| Formula | System | Theory | Remark | Result |
|---|---|---|---|---|
| amorphous SiOCN network in which 11% of the atoms are hydrogen (simulation cell Si$_{40}$O$_{40}$N$_{18}$C$_{10}$H$_{14}$) | reaction Si-O + H2 → Si-H + H-O of one molecule with one Si-O bond, at one 1.67 Å bond picked for a low transition state, with the attacked Si bonded to 3 O and 1 C, and the leaving O to 2 Si at an angle of 158° to the bond | PBE0-D3(BJ) on r2SCAN+rVV10 geometries | the glass is a bond-switching model | computed E$_g$(Γ) before the molecule arrives 6.46 eV; computed Γ-point band gap of the supercell in the pre-reaction complex 6.54 eV; computed HOMO–LUMO gap of the product cell at Γ 6.51 eV |
| O-site N dopant in amorphous InGaZnO (In/Ga/Zn = 2/3/1) | at an O site originally bonded to Ga at 1.81 Å, Ga at 1.87 Å, In at 2.25 Å | DD-PBE0 | a learned potential made the glass; not checked against measurements, and a related check on crystals missed; a single hole may be bound too weakly; one site in one model | correlation energy U including structural relaxation -0.35 eV |